formula  symmetry  system  theory  result
Be$_{2}$LiNaF$_{6}$  C2/c  gap: G0W0, wavelength: 157, thickness: 500  r²SCAN with independent particles and G0W0's gap, at 157 nm  refractive index at 157 nm, if that lies below the direct gap 1.35; birefringence at 157 nm, if that lies below the direct gap 0.003
YNdSbTe$_{3}$  Pmm2  -  r2SCAN  volume 29.7 Å³ per atom